phonons alone in PBEsol, at 300 K predicts that PtCuInSn [P3m1] has an electron mean free path at 300 K of 10.3 nm.
phonons alone in PBEsol, at 300 K gives Li3Ni2Si2 [R-3m] an electron mean free path at 300 K of 14.7 nm.
phonons alone in PBEsol, at 300 K gives CaCo2Si2 [I4/mmm, #139] an electron mean free path at 300 K of 13.5 nm.
phonons alone in PBEsol, at 300 K predicts that ZrCuGe [I4/mmm, #139] has an electron mean free path at 300 K of 14.4 nm.
phonons alone in PBEsol, at 300 K gives RhPtBe2 [Fm-3m, #225] an electron mean free path at 300 K of 37.6 nm.
phonons alone in PBEsol, at 300 K predicts that NaCl-type scandium monoxide has an electron mean free path at 300 K of 2.9 nm.
phonons alone in PBEsol, at 300 K gives ScAuSi [P-6m2, #187] an electron mean free path at 300 K of 36.1 nm.
phonons alone in PBEsol, at 300 K predicts that Li7B2 [P-6m2, #187] has an electron mean free path at 300 K of 9.1 nm.